Calculations on ZrMoCo2Si2 (space group Pmn2_1) with r2SCAN+rVV10 yield a density of 7.52 g cm⁻³, a formation energy ΔEcp relative to the most competing phases of 14 meV atom⁻¹, a cohesive energy Ec of 5.90 eV/atom and a density of states at the Fermi level of 0.41 per eV per atom. Calculations on Ba2CuMgO2SeF (space group P4/nmm) with HSE06+D3 yield a cell volume per atom of 16.7 Å³ per atom. With r²SCAN, we obtain for chalcopyrite MgSiN2 a formation energy per atom of -1.34 eV/atom. Calculations on HfNb3Ge4Sb3Te (space group P4mm) with PBEsol yield a net magnetization of 0.00 μ_B/atom. With PBEsol, we obtain for VCoB (space group Pnma) a bulk modulus K of 295 GPa. With r2SCAN+rVV10, against HSE06's band edges, we obtain for a H interstitial defect in Cd3ZnTe4 (space group Pmn2_1) a donor energy level below the bottom of the conduction band of 0.80 eV, an acceptor level above the VBM of 0.94 eV, a deepest defect energy level (above the VBM or below the CBM, whichever is closer) of 0.80 eV and a formation energy of H_i⁺ at the VBM of 1.18 eV. Calculations on Hf4ReOs3 (space group Im-3m) with r²SCAN yield a cell volume per atom of 17.1 Å³ per atom. With r²SCAN, we obtain for the (111) surface of MnAl3As4 (space group P-43m) a γ_surf of 0.87 J m⁻². Calculations on RbIrO3 (space group P6_3/mmc) with r²SCAN yield a Wulff-averaged surface energy of 0.28 J m⁻², a Wulff area ratio A_{hkl}/A_total for the dominant form of 77 %, a degree of flatness of the equilibrium particle shape of 1, an elongation of the equilibrium crystal habit of 4.17, a Wadell sphericity of the Wulff polyhedron of 0.75 and a formation energy at a particle size of 5 nm of -1.114 eV/atom. Calculations on LaInAs (space group P4/nmm) with r2SCAN+rVV10 yield a formation energy per atom of -1.17 eV/atom. With r²SCAN, we obtain for the (1 0 0) facet of AuSbTe (space group Pnma) a γ_surf of 0.07 J m⁻². With r2SCAN+rVV10, we obtain for Ra3Ge2Si2Se (space group Ima2) a formation energy per atom of -0.93 eV/atom. Calculations on the (0 0 1) facet of TlBa15W7TcO40 (space group Cm) with r²SCAN yield a γ_surf of 0.49 J m⁻². With r2SCAN+rVV10, we obtain for Na2Pd5SiI2Br2 (space group I4/mmm) a density of 6.20 g cm⁻³, a formation energy ΔEcp relative to the most competing phases of 118 meV atom⁻¹, a cohesive energy Ec of 3.68 eV/atom and a density of states at the Fermi level of 0.44 per eV per atom. With r²SCAN, we obtain for Ac2CuO4 (space group I4/mmm) a site magnetic moment (max.) of 0.51 μ_B, a magnetic polarization J of 0.00 T and a magnetic energy difference ΔE = E_other − EFM (lowest-energy other order) of -72 meV per magnetic atom. With LAK, we obtain for LaBiO3 (space group C2/m) a density of 6.85 g cm⁻³. With PBEsol, we obtain for La3GaC (space group Pnma) a shear modulus of 24 GPa and an E-modulus of 64 GPa. Calculations on β-NaVO3 (space group Pnma) with r²SCAN yield a shear modulus of 23 GPa and an E-modulus of 57 GPa. Calculations on Ca2SnSe3 (space group C2/c) with DD-r2SCANH with spin-orbit coupling yield a DD-r²SCANH Eg(min. direct) − Eg(fundamental) of 0.00 eV. Calculations on Cu2ZnSnTe3Se (space group Cm) with r2SCAN+rVV10 yield a density of 5.99 g cm⁻³, a formation energy ΔEcp relative to the most competing phases of 42 meV atom⁻¹, a cohesive energy Ec of 3.24 eV/atom and a density of states at the Fermi level of 0.02 per eV per atom. With r²SCAN, we obtain for Sr2ThGe4O12 (space group P4/nbm) a shear modulus of 52 GPa and an E-modulus of 135 GPa. With HSE06, we obtain for Tl2GeO3 (space group P2_1/c) a calculated E_gap of 3.29 eV. With the study of a defect (r2SCAN, against HSE06's band edges), we obtain for a H interstitial defect in high-temperature BaSiO3 a mid-gap defect formation energy in the most favourable chemical-potential limit of 0.93 eV. Calculations on the (1 0 3) facet of CaFe2As2 (space group I4/mmm) with r²SCAN yield a γ_surf of 0.68 J m⁻². With r²SCAN, we obtain for tetragonal Heusler Rh2MnSb a bulk modulus K of 183 GPa. With HSE06, we obtain for MgSbF5 (space group P4/n) a calculated E_gap of 6.49 eV. With r²SCAN, we obtain for the (10-13) facet of YHfB4 (space group P6/mmm) a vacuum work function of 3.10 eV. Calculations on Sc3ON2 (space group C2/m) with r²SCAN yield a net magnetization of 0.00 μ_B/atom. With HSE06, we obtain for CuCd2AlTe4 (space group I-42m) a calculated Eg^dir of 1.79 eV and a bandgap calculated with spin–orbit coupling (SOC) of 1.53 eV. Calculations on CsTiTa4Ru4Rh2Sb6 (space group P-3m1) with optB86b-vdW yield a net magnetization of 0.00 μ_B/atom. Calculations on the (2 0 1) facet of HfSn2O6 (space group Pmma) with r²SCAN yield a γ_surf of 1.39 J m⁻². With r2SCAN+rVV10, we obtain for Li2Ag8Pb5Mg5S20 (space group C2) a formation energy per atom of -0.62 eV/atom.